When a Ru atom (in HO4Ru; bonded to 4 O) of reacted RuO4 (turned into HO4Ru (with H from the slab, on Ge)) on Ge(100)-(2×1) with one OH and one H coadsorbed on each dimer in a non-alternating arrangement along the row (θ = 0.78 nm⁻²) is calculated with r2SCAN ΔSCF on r2SCAN+rVV10 geometries (remark: not checked against measurements; other products may be lower; less sure, as electrons probably drifted into a level that the hole pulls down; less sure for a transition metal in a compound), the core-level Ru 3d5/2 binding-energy shift (relative to Ru bonded to 4 O in gaseous RuO4) is -8.42 eV and the final-state (screening) part of the Ru 3d5/2 shift (relative to Ru bonded to 4 O in gaseous RuO4) is -2.37 eV.